We ran DFT-r2SCAN on AgBaO2 (space group Cmcm) and found that its theoretical density is 6.36 g/cm3, its formation energy with respect to competing phases is 51 meV/atom, its cohesive energy per atom is 4.20 eV/atom and its density of states at the Fermi level is 0.16 per eV per atom.
We ran DFT-r2SCAN on Ni2PZn (space group Pnma) and found that its theoretical density is 7.44 g/cm3, its formation energy with respect to competing phases is 30 meV/atom, its cohesive energy per atom is 3.93 eV/atom and its density of states at the Fermi level is 0.26 per eV per atom.
We ran r2SCAN+rVV10 on Sc2CuSe (space group P4/nmm) and found that its theoretical density is 5.00 g/cm3, its formation energy with respect to competing phases is 150 meV/atom, its cohesive energy per atom is 4.73 eV/atom and its density of states at the Fermi level is 0.69 per eV per atom.
We ran r2SCAN+rVV10 on Ba5Li2Sr4 (space group Pbam) and found that its theoretical density is 2.90 g/cm3, its formation energy with respect to competing phases is 15 meV/atom, its cohesive energy per atom is 2.02 eV/atom and its density of states at the Fermi level is 0.76 per eV per atom.
We ran r2SCAN+U on distorted infinite-layer CaFeO2 and found that its theoretical density is 4.15 g/cm3 and its formation energy with respect to competing phases is 34 meV/atom.
When CsHg2Br5 (space group P21/m) is calculated with DFT-r2SCAN, the theoretical density is 5.28 g/cm3, the formation energy with respect to competing phases is -3 meV/atom and the cohesive energy per atom is 2.00 eV/atom.
When PrH2I (space group R-3m) is calculated with r2SCAN+rVV10, the theoretical density is 5.60 g/cm3 and the formation energy with respect to competing phases is -10 meV/atom.
We ran r2SCAN+U on MnNa2O8S2 (space group C2/c) and found that its theoretical density is 3.07 g/cm3 and its formation energy with respect to competing phases is 1 meV/atom.
When Cu4La3 (space group Immm) is calculated with DFT-r2SCAN, the theoretical density is 6.85 g/cm3, the formation energy with respect to competing phases is 12 meV/atom, the cohesive energy per atom is 4.07 eV/atom and the density of states at the Fermi level is 0.71 per eV per atom.
When rosiaite-type lead metaantimonate is calculated with DFT-r2SCAN, the theoretical density is 6.85 g/cm3, the formation energy with respect to competing phases is -82 meV/atom and the cohesive energy per atom is 4.32 eV/atom.
We ran DFT-r2SCAN on GeLi2PbS4 (space group I-42m) and found that its theoretical density is 4.18 g/cm3, its formation energy with respect to competing phases is -14 meV/atom and its cohesive energy per atom is 3.66 eV/atom. In experiments on it, the density is 4.244 g/cm³ (tetragonal, 173 K, calculated from X-ray cell).
When CuPtY (space group Cmcm) is calculated with r2SCAN+rVV10, the theoretical density is 10.44 g/cm3, the formation energy with respect to competing phases is 43 meV/atom, the cohesive energy per atom is 5.69 eV/atom and the density of states at the Fermi level is 0.45 per eV per atom.
When CuSc3Si2 (space group Pnma) is calculated with DFT-r2SCAN, the theoretical density is 3.83 g/cm3, the formation energy with respect to competing phases is 30 meV/atom, the cohesive energy per atom is 4.92 eV/atom and the density of states at the Fermi level is 0.58 per eV per atom.
When CsPrHgSe3 (space group Cmcm) is calculated with HSE06+D3, the theoretical density is 6.31 g/cm3 and the formation energy with respect to competing phases is -4 meV/atom. Experimentally, it has a density of 6.153 g/cm³ (orthorhombic, 153 K, calculated from X-ray cell).
We ran r2SCAN+rVV10 on BiCl4Rb (space group Cmc2_1) and found that its theoretical density is 3.71 g/cm3, its formation energy with respect to competing phases is 37 meV/atom and its cohesive energy per atom is 3.05 eV/atom.
We ran DFT-r2SCAN on AgBi8Pd7Y8 (space group F-43m) and found that its theoretical density is 8.89 g/cm3, its formation energy with respect to competing phases is 42 meV/atom, its cohesive energy per atom is 4.42 eV/atom and its density of states at the Fermi level is 0.22 per eV per atom.
When Pr2Ni5B4 (space group C2/m) is calculated with DFT-r2SCAN, the theoretical density is 7.49 g/cm3, the formation energy with respect to competing phases is 0 meV/atom and the density of states at the Fermi level is 0.47 per eV per atom.
When Cu4Ga32SSc8 (space group P4/mmm) (non-spin-polarized) is calculated with DFT-r2SCAN, the theoretical density is 6.34 g/cm3, the cohesive energy per atom is 3.49 eV/atom and the density of states at the Fermi level is 0.339 per eV per atom.
We ran r2SCAN+U on I4MnSn (space group C2/m) and found that its theoretical density is 4.71 g/cm3 and its formation energy with respect to competing phases is 14 meV/atom.
When Dy2S3 (dysprosium(III) sulfide) (space group Pnma) is calculated with DFT-r2SCAN, the theoretical density is 6.51 g/cm3. Measurements on it find a density of 6.5 g/cm³ (type A).
We ran DFT-r2SCAN on PtSc2 (space group Pnma) and found that its theoretical density is 7.75 g/cm3, its formation energy with respect to competing phases is -56 meV/atom, its cohesive energy per atom is 5.63 eV/atom and its density of states at the Fermi level is 0.96 per eV per atom.
When MgMn2O4 (magnesium manganite) (space group I4_1/amd) is calculated with DFT-r2SCAN, the theoretical density is 4.33 g/cm3, the formation energy with respect to competing phases is -4 meV/atom and the cohesive energy per atom is 5.15 eV/atom.
When P2Rh2Sr (space group I4/mmm) is calculated with DFT-r2SCAN, the theoretical density is 6.40 g/cm3, the formation energy with respect to competing phases is 50 meV/atom, the cohesive energy per atom is 4.94 eV/atom and the density of states at the Fermi level is 0.56 per eV per atom.
We ran r2SCAN+rVV10 on Ag2GeHgS3Te (space group P1) and found that its theoretical density is 6.10 g/cm3, its formation energy with respect to competing phases is 39 meV/atom and its cohesive energy per atom is 3.08 eV/atom.
We ran DFT-r2SCAN on Ti3Nb2Ge3 (space group P63/mcm) and found that its theoretical density is 6.78 g/cm3, its formation energy with respect to competing phases is 47 meV/atom, its cohesive energy per atom is 5.46 eV/atom and its density of states at the Fermi level is 0.65 per eV per atom.
When AlFeHo (space group Amm2) is calculated with DFT-r2SCAN, the theoretical density is 7.58 g/cm3, the formation energy with respect to competing phases is 29 meV/atom and the density of states at the Fermi level is 0.58 per eV per atom.
When AgIn8La2 (space group P4/mmm) is calculated with revTPSS, the theoretical density is 7.80 g/cm3 and the density of states at the Fermi level is 0.39 per eV per atom.
We ran DFT-r2SCAN on Al2In4Sr3 (space group Cm) and found that its theoretical density is 5.08 g/cm3, its formation energy with respect to competing phases is 20 meV/atom, its cohesive energy per atom is 2.96 eV/atom and its density of states at the Fermi level is 0.25 per eV per atom.
We ran DFT-r2SCAN on half-Heusler PtSbSc and found that its theoretical density is 9.38 g/cm3, its formation energy with respect to competing phases is -265 meV/atom and its cohesive energy per atom is 5.39 eV/atom.
When FeGaSi (space group I4mm) is calculated with DFT-r2SCAN, the theoretical density is 6.90 g/cm3, the formation energy with respect to competing phases is 170 meV/atom, the cohesive energy per atom is 4.09 eV/atom and the density of states at the Fermi level is 0.17 per eV per atom.
When OSc3Sn (space group Cmcm) is calculated with r2SCAN+rVV10, the theoretical density is 5.05 g/cm3, the formation energy with respect to competing phases is 36 meV/atom, the cohesive energy per atom is 5.48 eV/atom and the density of states at the Fermi level is 0.60 per eV per atom.
When AlB2Fe2 (space group Cmmm) is calculated with DFT-r2SCAN, the theoretical density is 5.88 g/cm3, the formation energy with respect to competing phases is 5 meV/atom, the cohesive energy per atom is 5.37 eV/atom and the density of states at the Fermi level is 0.13 per eV per atom.